DFT (PBEsol) run on ordered HgGeP0.5As1.5 [C2, No. 5], -1% (001) biaxial strain finished: energy relative to the unstrained cell = 1.977 meV/atom, mean in-plane stress, positive in tension = -1.233 GPa
rev-vdW-DF2 run on montroydite (mercuric oxide) [Pnma, No. 62], -2.4% axial strain along [010] at fixed cross-section (remark: doubtful: two programs disagree under rev-vdW-DF2) finished: energy relative to the unstrained cell = 2.152 meV/atom
MACE-MPA-0 (machine-learned potential) run on cadmium aluminate (CdAl2O4) [Imma, No. 74], +4.5% biaxial (001) strain at constant perpendicular cell length finished: energy relative to the unstrained cell = 45.55 meV/atom, mean in-plane stress, positive in tension = 13.23 GPa
DFT (PBEsol) run on stannite Cu2CdSiTe4 [I-42m, No. 121], -4.5% (100) biaxial strain finished: energy relative to the unstrained cell = 24.45 meV/atom, mean in-plane stress, positive in tension = -3.230 GPa
DFT (PBEsol) run on intermetallic Ba3Sn5 [Cmcm, No. 63], +3% (001) biaxial strain finished: energy relative to the unstrained cell = 12.21 meV/atom, mean in-plane stress, positive in tension = 1.905 GPa
PET-OMat-S (machine-learned potential) run on cobalt platinum silicide CoPtSi [P4/nmm, No. 129], -2.25% axial strain along [001] at fixed cross-section finished: energy relative to the unstrained cell = 8.013 meV/atom, uniaxial stress, positive in tension = -9.209 GPa
DFT (r2SCAN) run on Rb4SiO4 [P-1], -1% uniaxial strain along [100] finished: energy relative to the unstrained cell = 0.302 meV/atom, uniaxial stress, positive in tension = -0.448 GPa
SevenNet-0 (machine-learned potential) run on lanthanum iron silicide LaFeSi [P4/nmm, No. 129], +1.5% (100) biaxial strain finished: energy relative to the unstrained cell = 3.403 meV/atom, mean in-plane stress, positive in tension = 1.779 GPa
MACE-MPA-0 (machine-learned potential) run on L12 FePt3 [Pm-3m, No. 221], -0.8% axial strain in the [111] direction (remark: not the ground state) finished: energy relative to the unstrained cell = 0.949 meV/atom, uniaxial stress, positive in tension = -2.548 GPa
PET-OMAD-S (machine-learned potential) run on triclinic copper tungstate, +3% axial strain along [001] at fixed cross-section finished: energy relative to the unstrained cell = 4.094 meV/atom, uniaxial stress, positive in tension = 3.731 GPa
PET-OMat-S (machine-learned potential) run on iron titanium silicide FeTi2Si2 [P4/mbm, No. 127], +1% (100) biaxial strain finished: energy relative to the unstrained cell = 2.096 meV/atom, mean in-plane stress, positive in tension = 2.325 GPa
PBEsol+D3 run on ordered Ga0.75Al0.25P0.5As0.5 [Fmm2, No. 42], +1.5% (100) biaxial strain finished: energy relative to the unstrained cell = 4.983 meV/atom, mean in-plane stress, positive in tension = 2.457 GPa